| Compound | Case | Method | Remark | out-of-plane IR intensity per cell [km/mol] |
|---|---|---|---|---|
| amorphous SiO2 surface model (OH coverage = 4.1 nm⁻²) | band of the Si-O stretch of O bonded to Hf and Si (mixed with the Si-O stretch of OH bonded to Si; the higher in wavenumber of 2 such; one mode per cell) at the reacting site after the step O-H* + O-Hf(C5H5)(NMe2)2* → (O)2Hf(C5H5)(NMe2)* + HNMe2 (earlier: HfCp(NMe2)3 binds at O-H and loses NMe2 as HNMe2), 1.5 nm² cell | PBEsol | not checked against measurements; one small patch, and a learned potential made the glass; the product may have lower forms | 410 |